DFT results

Calculations on the F_N–Zn_Ga complex in wurtzite GaN (space group P6_3mc) (charge 0, spin 1/2, about C1 symmetry, nucleus: Ga with 4 N at 1.94 to 1.95 Å, 3.16 Å from the atom with the most spin) with HSE06 (remark: this charge is never the stable one; the isotropic part lacks core polarization) yield an isotropic ⁶⁹Ga hyperfine coupling a of 76.5 MHz and an axial ⁶⁹Ga hyperfine coupling b (A∥ = a + 2b) of 3.22 MHz.